First-principles data

Within DFT-PBEsol, Ba2LaRu6Sb6 in Fmmm (remark: doubtful: it relaxed to a cell whose proportions differ from the given one's by over 8%) is found to have an electronic DOS in a window of about ±0.4 eV centered on the Fermi energy of 0.502 states/eV per atom and a ΔH_mix relative to BaRu₂Sb₂ (I4/mmm) and LaRu₂Sb₂ (I4/mmm) of 15.98 meV/atom.